Simulation summary

- monoclinic NiCo2Se4 [C2/m]: r2SCAN magnitude of CQ(Co) 13.7 MHz, highest ν_NQR(Co) 2.85 MHz
- Y4GeSe2S [P2/m]: r2SCAN magnitude of CQ(S) 1.98 MHz, highest ν_NQR(S) 0.998 MHz
- trigonal CsV(SO4)2 [P-3, no. 147]: r2SCAN+U magnitude of CQ(V) 9.49 MHz, highest ν_NQR(V) 2.03 MHz, EFG tensor eigenvalue Vzz for S -2.84 ×10²¹ V/m², S quadrupolar asymmetry parameter ηQ 0.00, magnitude of CQ(S) 4.77 MHz, highest ν_NQR(S) 2.39 MHz
- TaMo2Cr [P4mm]: r2SCAN magnitude of CQ(Cr) 3.92 MHz, highest ν_NQR(Cr) 1.96 MHz
- Y3Ag3SbS8 [R-3m]: r2SCAN magnitude of CQ(Sb) 39.2 MHz, highest ν_NQR(Sb) 11.8 MHz
- orthorhombic Ba2MgZn3 [Cmcm, no. 63]: r2SCAN magnitude of CQ(Mg) 8.04 MHz, highest ν_NQR(Mg) 2.40 MHz
- triclinic C18H16Cl4N2O2 [P-1, no. 2]: r2SCAN+rVV10 magnitude of CQ(N) 4.04 MHz, highest ν_NQR(N) 3.60 MHz
- tetragonal Ba2Mn2OSe2F2 [I4/mmm, no. 139]: r2SCAN magnitude of CQ(Mn) 54.2 MHz, highest ν_NQR(Mn) 16.2 MHz, EFG tensor eigenvalue Vzz for O -4.64 ×10²¹ V/m², O quadrupolar asymmetry parameter ηQ 0.00, magnitude of CQ(O) 2.88 MHz, highest ν_NQR(O) 0.863 MHz
- rhombohedral Y2FeAl3 [R-3m, no. 166]: r2SCAN magnitude of CQ(Al) 5.60 MHz, highest ν_NQR(Al) 1.55 MHz
- monoclinic BaEuI2Br2 [P2/c, no. 13]: r2SCAN+rVV10 magnitude of CQ(Eu) 124 MHz, highest ν_NQR(Eu) 36.8 MHz, EFG tensor eigenvalue Vzz for I 9.02 ×10²¹ V/m², I quadrupolar asymmetry parameter ηQ 0.95, magnitude of CQ(I) 150 MHz, highest ν_NQR(I) 40.0 MHz
- hexagonal SrCoO3: r2SCAN+U magnitude of CQ(Co) 132 MHz, highest ν_NQR(Co) 26.2 MHz, EFG tensor eigenvalue Vzz for O -12.3 ×10²¹ V/m², O quadrupolar asymmetry parameter ηQ 0.21, magnitude of CQ(O) 7.59 MHz, highest ν_NQR(O) 2.26 MHz
- La3CoIn [P63/mmc]: r2SCAN magnitude of CQ(Co) 49.3 MHz, highest ν_NQR(Co) 10.6 MHz, EFG tensor eigenvalue Vzz for In -1.19 ×10²¹ V/m², In quadrupolar asymmetry parameter ηQ 0.00, magnitude of CQ(In) 22.3 MHz, highest ν_NQR(In) 3.72 MHz
- orthorhombic Rb2CaCl3F [Immm, no. 71]: r2SCAN+rVV10 magnitude of CQ(Ca) 5.08 MHz, highest ν_NQR(Ca) 1.09 MHz, EFG tensor eigenvalue Vzz for F 0.75 ×10²¹ V/m², F quadrupolar asymmetry parameter ηQ 0.65
- rhombohedral Sc2MgS [R3m, no. 160]: r2SCAN magnitude of CQ(S) 1.91 MHz, highest ν_NQR(S) 0.954 MHz
- monoclinic CsRbReS4 [P2_1/m, no. 11]: r2SCAN+rVV10 magnitude of CQ(Rb) 8.40 MHz, highest ν_NQR(Rb) 4.64 MHz, EFG tensor eigenvalue Vzz for Re 3.13 ×10²¹ V/m², Re quadrupolar asymmetry parameter ηQ 0.79, magnitude of CQ(Re) 147 MHz, highest ν_NQR(Re) 40.2 MHz
- orthorhombic TaNiPt4 [Cmmm, no. 65]: r2SCAN magnitude of CQ(Ni) 17.0 MHz, highest ν_NQR(Ni) 8.57 MHz
- monoclinic La3NiIn [C2/m, no. 12]: r2SCAN magnitude of CQ(In) 137 MHz, highest ν_NQR(In) 21.4 MHz
- orthorhombic LaPt2Ga [Pnma, no. 62]: r2SCAN magnitude of CQ(Ga) 29.4 MHz, highest ν_NQR(Ga) 14.7 MHz
- hexagonal Y6NiBi2 [P-62m, no. 189]: r2SCAN+rVV10 magnitude of CQ(Bi) 94.1 MHz, highest ν_NQR(Bi) 15.7 MHz
- orthorhombic Bi2CuZrS5 [Cmc2_1, no. 36]: r2SCAN+rVV10 magnitude of CQ(Zr) 6.89 MHz, highest ν_NQR(Zr) 1.98 MHz
- U2Co3Al [P63/mmc]: r2SCAN magnitude of CQ(Al) 3.50 MHz, highest ν_NQR(Al) 1.05 MHz
- monoclinic CsRbHfSe3 [C2/c, no. 15]: r2SCAN+rVV10 magnitude of CQ(Rb) 11.0 MHz, highest ν_NQR(Rb) 6.24 MHz, EFG tensor eigenvalue Vzz for Hf -10.9 ×10²¹ V/m², Hf quadrupolar asymmetry parameter ηQ 0.54, magnitude of CQ(Hf) 889 MHz, highest ν_NQR(Hf) 185 MHz
- monoclinic CsCaAsS4 [P2_1/m, no. 11]: r2SCAN+rVV10 magnitude of CQ(Ca) 1.65 MHz, highest ν_NQR(Ca) 0.325 MHz, EFG tensor eigenvalue Vzz for As -0.21 ×10²¹ V/m², As quadrupolar asymmetry parameter ηQ 0.07, magnitude of CQ(As) 1.56 MHz, highest ν_NQR(As) 0.781 MHz
- MnFeZnGa [I-4m2]: r2SCAN magnitude of CQ(Ga) 23.1 MHz, highest ν_NQR(Ga) 11.6 MHz